Computed values

When the reaction Hf-O + CH3OH → Hf-OCH3 + H-O of one molecule with one Hf-O bond in non-crystalline HfO2 (at one 2.4 Å bond picked for a low transition state, with the attacked Hf bonded to 6 O, and the leaving O to 4 Hf at angles of 88°, 122° and 132° to the bond, at the transition state) is calculated with r2SCAN+rVV10 (remark: a learned potential made the glass; other bonds change too; the attacked bond doesn't fully break), the Bader atomic charge Q of the attacked hafnium centre is 2.65 e, the net Bader charge on the departing O is -1.36 e, the Bader charge q of the O from the incoming molecule is -1.24 e and the Bader charge on the transferred H atom is 0.62 e.
We ran LAK + Landauer transport on Ti at the Σ13 (431)[-111] symmetric tilt grain boundary in bcc Mo (substituting for Mo, 0.99 solute atoms per nm²) (remark: the same calculation in r2SCAN missed its lab check on pure metals' clean boundaries; the solute hardly binds there; the solute's site lies off the boundary plane; may not be converged) and found that its solute-induced increase in specific grain boundary resistance is 0.014 fΩ m², its specific resistance (resistance × area) is 0.877 fΩ m², its mean reflection coefficient for electrons is 50.0 % and its specific Landauer conductance (per unit area) is 0.5702 ×10¹⁵ S/m².
We ran harmonic free energies on rev-vdW-DF2 on an adlayer of NH3 on Co(0001) (0.85 nm² cell) (remark: not checked against measurements; rough, and ignores reactions) and found that its equilibrium surface density of the adlayer, 200 °C, 10 Pa NH3 is 0.0 per nm², its equilibrium surface density of the adlayer, 300 °C, 10 Pa NH3 is 0.0 per nm² and its equilibrium surface density of the adlayer, 400 °C, 10 Pa NH3 is 0.0 per nm².
When BF3(ads) on TiN(111) with NH termination, one NH on every next nitrogen lattice site (adsorbed without dissociation, 1.08/nm²) is calculated with vdW-DF2 (remark: an idealized termination), the shortest B_ads–N_surf bond distance is 1.62 angstrom.
When the aqueous half-reaction [MoO2F(OH)(H2O)2] + H⁺ + e⁻ ⇌ [MoOF(OH)2(H2O)2] is calculated with ωB97M-V/SMD//B3LYP-D4 with 12 explicit outer waters (remark: the method's mean absolute error on like measurements is 0.19 V), the standard electrode potential vs SHE is 0.39 V.
When the reaction Ru(cyclo[CH2CHCHCHCHCH])(cymene)* → Ru(cymene)* + cyclo[CH2CHCHCHCHCH]* on Ru(0001) (cymene: p-cymene) is calculated with r2SCAN+rVV10//rev-vdW-DF2 (remark: the same calculation in rev-vdW-DF2 missed its lab check; the barrier may be far too high, as the path may not begin at the reactant's lowest pose; no saddle, as the path falls straight to the products), the energy of the highest point on the proposed path relative to the adsorbed reactant is 1.23 eV.
We ran transition-state theory on rev-vdW-DF2//r2SCAN+rVV10 on the reaction N-H* + SiH(NMe2)3 → N-Si(NMe2)3* + H2 (first ligand exchange) on β-Si3N4(0001) with 6.0 NH2 and 6.0 NH per nm² (1.50 nm² cell) (remark: r2SCAN+rVV10 missed its lab check on barriers) and found that its log10 of the surface reaction rate constant in s⁻¹, starting from the adsorbed state, at 100 °C is -12.5, its log10 of the surface reaction rate constant in s⁻¹, starting from the adsorbed state, at 200 °C is -7.2, its log10 of the surface reaction rate constant in s⁻¹, starting from the adsorbed state, at 300 °C is -3.8 and its log10 of the surface reaction rate constant in s⁻¹, starting from the adsorbed state, at 400 °C is -1.4.
We ran transition-state theory on HSE06-D3(BJ)//r2SCAN+rVV10 on HfCl4 adsorbed on NH2-terminated α-cristobalite SiO2(101) (4.9 NH2/nm²) (simulation cell cross-section 1.63 nm²) (remark: not checked against measurements; the slab has a lower form; the surface is metastable, as it has a lower form) and found that its molecular desorption activation energy from the local Arrhenius slope at 250 °C is 1.69 eV, its log10(k_des/s⁻¹) for molecular desorption at 150 °C is -2.6, its log10(k_des/s⁻¹) for molecular desorption at 250 °C is 1.3, its log10(k_des/s⁻¹) for molecular desorption at 350 °C is 3.9 and its log10(k_des/s⁻¹) for molecular desorption at 450 °C is 5.7.
When an O atom (neighbours Zn at 1.90 Å (which has 3 O), In at 2.19 Å (5 O), Zn at 2.22 Å (5 O), In at 2.25 Å (6 O); 3.28 Å from the defect) at an O vacancy (charge +1; the missing O was bonded to 2 In, 1 Ga and 1 Zn; nearest metals Zn at 1.8 Å, In at 2.0 Å, Ga at 2.1 Å, In at 3.1 Å and Ga at 3.6 Å) in a-InGaZnO4 obtained at a quenching rate of 3 K ps⁻¹ is calculated with HSE06 on r2SCAN geometries (remark: a learned potential made the glass; it may ionize in a larger cell; this form is never the stable one in HSE06), the s-projected atomic spin population (PAW sphere) is 0.004 electrons and the p-projected spin density integrated over the atomic PAW sphere is 0.035 electrons.
We ran LAK with a full core hole on r2SCAN geometries on an O atom (neighbours Ga at 1.89 Å (which has 4 O), In at 2.08 Å (4 O), In at 2.18 Å (5 O); 2.12 Å from the defect) at an O vacancy (charge +2; the missing O was bonded to 2 In and 1 Ga; nearest metals In at 2.2 Å, In at 2.4 Å, Ga at 2.8 Å, Ga at 3.1 Å and Ga at 3.4 Å) in amorphous In-Ga-O with In:Ga = 1:1 (remark: such values missed their lab check; a learned potential made the glass; includes a lasting rearrangement of the glass) and found that its shift in the O K-edge absorption threshold with respect to the same atom without the defect is -0.35 eV and its centre-of-gravity shift of the O K-edge absorption spectrum with respect to the same atom in the defect-free cell is 0.14 eV.
We ran rev-vdW-DF2 on r2SCAN+rVV10 geometries on one Kr atom in non-crystalline Si4O5N2 (one amorphous cell, at its Si6N3O3 ring bottleneck, nearest atom 1.98 Å from the center in the gas-free matrix, minimum penetrant–matrix distance Kr–O 2.69 Å) (remark: not checked against measurements; a learned potential made the glass) and found that its activation energy of permeability (peak of the lowest-barrier path across the glass, gas-phase reference) is 2.54 eV and its diffusion activation energy E_D (maximum along the most favourable pathway through the glass, measured from the most stable site) is 2.78 eV.
When the step in which adsorbed NH3 and adsorbed Cl react to give adsorbed NH2 and adsorbed HCl on Ir(111) is calculated with r2SCAN+rVV10//rev-vdW-DF2 (remark: the same calculation in rev-vdW-DF2 missed its lab check), the barrier height from the separately adsorbed reactants is 2.02 eV.
We ran ωB97X-D3(BJ) on the oxidative addition (OA) saddle point of the gas-phase reaction Ni(PF3)3 + HCl → NiHCl(PF3)3 (on the S = 0 spin surface) and found that its abs(ν_imag) is 658 cm-1 and its sum of Hirshfeld atomic charges Σq over the fragment from reactant 1 is 0.16 e.
When the reaction [C6H6N]* + MoO2Cl2 → Cl* + [C6H6N]MoO2Cl at a full inhibitor layer of aniline (bound by aniline + OH* → C6H6N* + H2O; 2.7 per nm²), less one molecule per cell, on amorphous TiO2 with 4.1 OH/nm² (simulation cell cross-section 1.46 nm²) is calculated with rev-vdW-DF2//r2SCAN+rVV10 (remark: not checked against measurements; one patch of a glass that a learned potential made; the separated products may be too high), the reaction energy including product desorption, relative to the separated reactants is -0.29 eV.
We ran r²SCAN on an O atom (bonded to 1 In and 2 Ga; 2.96 Å from the defect) at interstitial H (charge -1; as H on metal; nearest metals Ga at 1.6 Å, In at 2.5 Å, Ga at 3.0 Å, Ga at 3.2 Å and Ga at 3.5 Å) in amorphous In-Ga-O with In:Ga = 1:5 (remark: not checked against measurements; a learned potential made the glass; usually not the lowest form at this charge; without the cell's charged background, about 0.2 eV higher per unit of positive charge; with the core hole its sign may differ) and found that its initial-state O 1s binding energy relative to the average for oxygen in the defect-free film is -0.42 eV and its O 1s BE shift (initial state only, same atom, defective minus pristine) is -0.06 eV.
We ran HSE06 on r2SCAN+rVV10 geometries on (Li, Zr) co-doped layered hexagonal GaN with 2.08% Li and 4.17% Zr on the cation sites, layers held flat (zero external stress, random alloy modelled by one Ga45Zr2LiN48 SQS) (remark: this method missed its lab check) and found that its computed E_gap (counting any defect levels) is 2.62 eV.
We ran r2SCAN+rVV10 on rescaled PBEsol geometries on the step along [1-10] on the (110) surface of NiAl [Pm-3m] (unreconstructed, one layer high, from the vicinal (5 5 -1) surface with terraces 14.3 Å wide, second lowest-energy edge termination in PBEsol at midway chemical potentials, whose least coordinated atom is Ni with 7 neighbours, with 0.5 fewer Al atoms per period than the crystal and its terraces would have) (remark: such dipoles came out smaller than the few measured ones) and found that its step-induced dipole moment μ per edge repeat (μ > 0 lowers the work function) is 0.149 D.
When amorphous gallium zinc oxide (1:2 Ga:Zn) with one O replaced by N (on the site of a host O formerly bound to Zn (1.96 Å), Zn (1.97 Å), Zn (1.99 Å) and Zn (2.00 Å)) is calculated with HSE (remark: a learned potential made the glass; not checked against measurements, and a related check on crystals missed; one site in one model), the E(+1/-1) - E_VBM is 1.41 eV.
When perovskite SrTiO3 with 1 Zr for Ti in 4 formula units ((001) film at -2% biaxial strain, space group P4, pseudocubic axes a ≤ b, single domain at 0 K and fixed strain) is calculated with r2SCAN+rVV10 with PBEsol's Born charges and ε∞ (remark: this method missed its lab check; for one orientation of the dopants; the cell is polar, so this may be a frozen ferroelectric's response; omits the quantum motion that keeps real SrTiO3 non-polar), the avg. static dielectric constant κ is 84.6, the zero-frequency dielectric constant for E ⊥ film plane is 40.7, the static dielectric tensor component ε_aa is 106, the static relative permittivity along the b axis is 106 and the ε_c(0) is 40.7.
We ran HSE06 (partly with r2SCAN force constants) + T-matrix on tin at the aluminum position in wurtzite aluminum nitride (q = -1) (remark: not checked against measurements; the defect's scattering is probably a little low; a weak resonance can come from the cell's size) and found that its phonon-scattering resonance frequency f_res is 2.4 THz.
When the aqueous cleavage of the Si-Sb bond of SiH2(OH)-SbH2 (a cluster model of antimony-doped silicon) by F⁻ (with 3 extra explicit water molecules and 1 M etchant, via an associative route) is calculated with ωB97M-V/SMD//B3LYP-D4 (remark: this method missed its lab check), the Gibbs free energy barrier at 25 °C (largest rise from the reactants or any preceding minimum) is 41.6 kJ mol⁻¹, the log10 of the per-bond transition state theory rate in s⁻¹ at 25 °C in 1 M etchant is 5.5 and the log10 k_Eyring (second order, per bond, k in L mol⁻¹ s⁻¹, dilute limit, 25 °C) is 5.5.
When the etch step (*Si)2(*SiH)Si(NH2) + H2O(g) + H2O(g) → (*Si)(*SiH)Si(NH2)(OH) + *SiH + H2O(g) (H2O breaking the Si-Si back bond, with a second H2O as the proton's relay) on silicon (100)-(2×1) surface whose dimers each carry one NH2 and one H, with NH2 always on the same side of the row (supercell cross-section 1.18 nm²) is calculated with r2SCAN+rVV10 (remark: its k-points omit Γ, so the gap may be too wide), the pre-reaction highest occupied energy level of the slab with respect to vacuum is -4.54 eV, the E_LUMO − E_vac of the slab before reaction is -3.02 eV and the slab HOMO energy vs. vacuum after reaction, with any gas-phase product removed is -4.54 eV.
We ran RPBE//r2SCAN+rVV10 on the reaction EtI → C2H4* + I* + H* (in which further bonds part too; EtI = iodoethane) on pristine W(110) (simulation cell cross-section 1.13 nm²) (remark: r2SCAN+rVV10 missed its lab check on barriers; a structure isn't fully relaxed) and found that its activation energy from the adsorbed state is 0.34 eV and its transition-state energy relative to the separated reactants is -0.14 eV.
When an O atom (neighbours Ga at 1.81 Å (which has 3 O), In at 2.10 Å (6 O), In at 2.25 Å (6 O); 2.85 Å from the defect) at an O vacancy (charge +1; the missing O was bonded to 1 Ga and 3 Zn; nearest metals Ga at 1.8 Å, Zn at 2.1 Å, Zn at 2.2 Å, Zn at 2.2 Å and In at 2.9 Å) in a-InGaZnO (In:Ga:Zn = 1:1:2) is calculated with HSE06 on r2SCAN geometries (remark: not checked against measurements; a learned potential made the glass; it may ionize in a larger cell; this form is never the stable one in HSE06), the ¹⁷O isotropic hyperfine coupling constant is -46.7 MHz, the ¹⁷O HFC tensor principal value of least magnitude is -34.6 MHz, the ¹⁷O HFC tensor principal value of intermediate magnitude is -35.5 MHz and the principal ¹⁷O HFCC (largest in magnitude) is -70.1 MHz.